At the r2SCAN level, the Y-Hf-Ni compound Y<sub>2</sub>HfNi<sub>9</sub> (R-3m) shows a mean Bader charge (Y) of 1.51 e, a mean Bader charge (Hf) of 1.67 e and a mean Bader charge (Ni) of -0.52 e.
At the r2SCAN level, the Ca-Y-Pd compound CaY<sub>4</sub>Pd<sub>15</sub> (P4/mmm) shows a mean Bader charge (Ca) of 1.33 e, a mean Bader charge (Y) of 1.74 e and a mean Bader charge (Pd) of -0.55 e.
According to r2SCAN, Ni<sub>4</sub>Y<sub>3</sub>B<sub>4</sub>N<sub>3</sub> (I4/mmm) has a mean Bader charge (Y) of 1.90 e, a mean Bader charge (Ni) of -0.20 e, a mean Bader charge (B) of 0.42 e and a mean Bader charge (N) of -2.20 e.
At the r2SCAN+rVV10 level, Fr<sub>2</sub>YAgCl<sub>6</sub> (francium yttrium silver chloride) (Fm-3m) shows a mean Bader charge (Fr) of 0.89 e, a mean Bader charge (Ag) of 0.65 e, a mean Bader charge (Y) of 2.16 e and a mean Bader charge (Cl) of -0.77 e.
According to r2SCAN, Fe<sub>2</sub>Ge (iron germanide) (I4/mmm) has a mean Bader charge (Fe) of 0.16 e and a mean Bader charge (Ge) of -0.32 e.
At the r2SCAN level, the Sc-Ni-Pt compound Sc<sub>4</sub>Ni<sub>2</sub>Pt (R-3m) shows a mean Bader charge (Sc) of 1.46 e, a mean Bader charge (Ni) of -1.85 e and a mean Bader charge (Pt) of -2.15 e.
According to r2SCAN, Na3Au(S2O3)2·2H2O (P21/c) has a mean Bader charge (Na) of 0.90 e, a mean Bader charge (Au) of 0.12 e, a mean Bader charge (H) of 0.60 e, a mean Bader charge (S) of 1.45 e and a mean Bader charge (O) of -1.38 e.
At the r2SCAN+rVV10 level, C<sub>14</sub>H<sub>24</sub>Cl<sub>2</sub>N<sub>4</sub>O<sub>10</sub> (P-1) shows a mean Bader charge (C) of 0.22 e, a mean Bader charge (H) of 0.25 e, a mean Bader charge (O) of -1.09 e, a mean Bader charge (N) of -1.23 e and a mean Bader charge (Cl) of 3.31 e.
At the r2SCAN level, the Sr-Pt-Ga compound Sr<sub>2</sub>PtGa<sub>2</sub> (C2/m) shows a mean Bader charge (Sr) of 1.35 e, a mean Bader charge (Pt) of -1.55 e and a mean Bader charge (Ga) of -0.57 e.
According to r2SCAN, hP6-tungsten diboride has a mean Bader charge (W) of 1.01 e and a mean Bader charge (B) of -0.50 e.
According to r2SCAN+U, MnSe<sub>2</sub>O<sub>5</sub> (Pbcn) has a mean Bader charge (Mn) of 1.62 e, a mean Bader charge (Se) of 2.09 e and a mean Bader charge (O) of -1.16 e.
According to r2SCAN, Ni<sub>12</sub>Ge<sub>3</sub>Sb (P4/mmm) has a mean Bader charge (Ni) of -0.08 e, a mean Bader charge (Ge) of 0.21 e and a mean Bader charge (Sb) of 0.39 e.